{"formula": "Si(100)-(2×1) with every dimer capped by one OH and one H, the OH groups aligned on one side of the row", "case": "C atom (bonded to 3 H and O; one of 4 alike) of intact adsorbed Ti(OMe)4, θ = 0.85 nm⁻²", "xc": "r²SCAN on r²SCAN+rVV10 geometries", "remark": "the surface is metastable, as it has a lower form; at best metastable, as a reacted form is lower", "net Bader charge of the carbon atom in the ground state [e]": 0.55, "C Bader charge (core-hole state, incl. hole charge) [e]": -0.56, "ΔN_Bader of the adsorbate (core-hole state minus ground state, overestimates charge transfer)": 0.08, "range (max − min) of C 1s shifts over like atoms in the initial-state approximation [eV]": 0.19}
{"formula": "α-cristobalite SiO2(101) surface with 2.4 OSi(CH3)3 and 2.4 OH groups per nm²", "case": "C atom (in C2H2; bonded to H and C, and to C of the surface) of reacted C2H2 (turned into C3H5 (with CH3 from the slab, on Si)), θ = 0.61 nm⁻²", "xc": "r²SCAN on r²SCAN+rVV10 geometries", "remark": "one of several forms of this termination; other products may be lower", "net Bader charge of the carbon atom in the ground state [e]": -0.18, "C Bader charge (core-hole state, incl. hole charge) [e]": -1.19, "ΔN_Bader of the adsorbate (core-hole state minus ground state, overestimates charge transfer)": 0.72}